DFT results

Within HSE06 ΔSCF on r2SCAN+rVV10 geometries, a surface Si atom (bonded to 3 Si, and to F of the adsorbate; 5.4 Å below the adsorbate-free surface's top heavy atom) beside reacted F2 (split into 2 × F (on Si)) on fully Cl-covered Si(111) (one terminal Cl per top Si) (surface coverage 0.87 nm⁻²) (remark: other products may be lower) is found to have a Si 2p3/2 BE (vs. E_vac of the adsorbate-free surface, one-point calibration to experiment) of 106.39 eV and a Si 2p3/2 chemical shift referenced to the substrate's own Si 2p3/2 line of 1.16 eV.
A surface Si atom (bonded to 4 Ni and Si, and to C of the adsorbate; level with the adsorbate-free surface's top heavy atom) beside intact adsorbed Ru(EtCp)2 on clean (010) face of orthorhombic NiSi (Pnma, shortest axis b) (surface coverage 0.44 nm⁻²) was studied in PBEsol ΔSCF on r2SCAN+rVV10 geometries (remark: its lab check passed, but had no case like this; the thin slab distorts; the surface is metastable, as it has a lower form; partly dissociated, with a bond stretched by over 18%), where its BE(Si 2p3/2) relative to the Fermi edge with single-line experimental calibration equals 99.64 eV and its Si 2p3/2 chemical shift referenced to the substrate's own Si 2p3/2 line equals -0.13 eV.
A surface Si atom (bonded to 3 N, and to O of the adsorbate; 0.3 Å below the adsorbate-free surface's top heavy atom) beside reacted HCOOH (split into OH (on Si) and CHO (on N and Si)) on pristine β-Si3N4(0001) (surface coverage 0.67 nm⁻²) was studied in HSE06 ΔSCF on r2SCAN+rVV10 geometries (remark: its lab check passed, but had no case like this; the surface is metastable, as it has a lower form; other products may be lower), where its Si 2p3/2 BE (vs. E_vac of the adsorbate-free surface, one-point calibration to experiment) equals 107.11 eV and its Si 2p3/2 chemical shift referenced to the substrate's own Si 2p3/2 line equals 0.30 eV.
Within HSE06 ΔSCF on r2SCAN+rVV10 geometries, a surface Si atom (bonded to H, Si and Ge, and to Cl of the adsorbate; 0.1 Å below the adsorbate-free surface's top heavy atom) beside reacted InCl3 (inserted into a surface Ge-Si bond) on Si0.5Ge0.5(100)-(2×1):H with one H per dimer atom (surface coverage 0.82 nm⁻²) (remark: its lab check passed, but had no case like this; one random arrangement of the alloy; other products may be lower) is found to have a Si 2p3/2 BE (vs. E_vac of the adsorbate-free surface, one-point calibration to experiment) of 105.24 eV and a Si 2p3/2 chemical shift referenced to the substrate's own Si 2p3/2 line of 1.24 eV.